With r2SCAN, we obtain for distorted inverse spinel lithium copper vanadate(001) a surface energy γ of 0.47 J/m^2.

With the study of a defect (r2SCAN+rVV10, against HSE06's band edges, with one trapped carrier's self-interaction removed), we obtain for Mg_Er in RbErZnSe₃ in Cmcm a ΔHf of the defect at EF = E_VBM + Eg/2 in its most favorable growth limit of -0.33 eV.

Calculations on CaLaGa₃OS₆ in P2₁ with r2SCAN yield a density of 3.76 g/cm³, an energy relative to the most stable decomposition products of -1 meV/atom and a cohesive energy per atom of 4.58 eV/atom.

Calculations on ScIrGe(112) in Pnma with r2SCAN yield a vacuum work function of 4.19 eV.

Calculations on ilmenite-type magnesium metagermanate (face: (1 0 4)) with a search for surface states (r2SCAN) yield a calculated part of the energy gap Eg taken up by surface states of 1.31 eV, a calculated band gap narrowing due to occupied surface states of 1.02 eV and a calculated extent of unoccupied surface states into the band gap of 0.29 eV.

With r2SCAN, we obtain for rutile iridium oxide(110) a hydrogen adsorption energy calculated with the r²SCAN functional of -1.384 eV.

Calculations on V2Pt3 in I4/mmm with r2SCAN yield a highest magnetic moment on any atom of 1.02 μ_B, a volume magnetization μ0M of 0.00 T, a magnitude of the spin polarization at the Fermi level of 0.00 % and an energy gain of the FM state over the most stable alternative spin configuration of -43 meV per magnetic atom.

Calculations on Cu₈GeSe₆ in Pmn2₁ with HSE06 yield an average volume per atom of 18.6 Å³/atom.